Simulation summary

VNiP (space group P-62m); r²SCAN; shear modulus μ 117 GPa; Young's modulus E 295 GPa
orthorhombic Cs2PtHg (space group Cmcm); GGA-PBE; formation energy -0.12 eV atom⁻¹
orthorhombic SrCdHf2O6 (space group Pmc2_1); G₀W₀@r2SCAN (with r2SCAN's spin-orbit coupling added); computed direct QP gap (G₀W₀+SOC) 4.95 eV; computed direct QP gap minus fundamental QP gap (G_0W_0, SOC included) 0.07 eV
TaPt3 (space group Pm-3m); GGA-PBE; shear modulus μ 64.8 GPa; Young's modulus E 180 GPa
FeF4 (space group C2/c); r2SCAN+U; mass density 3.09 g/cm3
EuCd2Sb2 (space group P-3m1); r²SCAN; bulk elastic modulus 43 GPa
ZnMnF6 (space group R-3); r2SCAN+U; mass density 4.16 g/cm3; energy relative to competing phases -81 meV/atom
monoclinic BeCN2 (space group Pc), no spin; r²SCAN; formation energy -0.59 eV atom⁻¹
monoclinic Li5Mn3O8 (space group C2/m); r2SCAN+U; average volume per atom 8.5 Å³/atom
tetragonal BaCrAlP2 (space group P4_2/mmc); r²SCAN; computed minimum vertical gap between the valence and conduction bands 0.21 eV
cubic Hf2Ir6B (space group Fm-3m); GGA-PBE; mass density 19.03 g/cm3; energy relative to competing phases -129 meV/atom; crystal binding energy relative to isolated atoms 7.85 eV atom⁻¹; density of states at the Fermi energy 0.37 per eV per atom
HgVCl3 (space group Cmcm), double counting: following, kelvin: 600; PBEsol+DMFT at 600 K; share of the density of states projected onto magnetic ions at the poorer edge of that gap 0.0 %
triclinic BaZnRuO5 (space group P-1); r²SCAN; formation energy -1.69 eV atom⁻¹
monoclinic CsMn2Bi2 (space group C2/m); r²SCAN; formation energy -0.26 eV atom⁻¹
orthorhombic Ag3O2 (space group Immm); r²SCAN; computed energy band gap 0.00 eV
orthorhombic Hg(SCN)Cl (space group Pnma); r2SCAN+D4; formation energy -0.07 eV atom⁻¹